Calculated properties

formula	space group	method	remark	E_mix (ref. BaHfAu2Ga2 and BaZrAu2Ga2, both P-6m2) [meV atom⁻¹]
orthorhombic Au4Ba2Ga4HfZr	Imm2, #44	r2SCAN+SOC	doubtful: it includes the strain energy of another functional's geometry	-0.021